Calculated properties

Compound & Case & Functional & Remark & He reflection angle (from the surface normal) [deg] & Total scattering angle of reflected He with respect to the incident beam direction [deg] \\
\hline
bare W(100) & one impact of a neutral 25 eV He atom, incident along the normal, on a line that passes 0.46 Å from W at the top and 1.80 Å from W 1.5 Å below the top, slab at 0 K & r²SCAN molecular dynamics & not checked against measurements; one trajectory, not a mean & 58 & 122 \\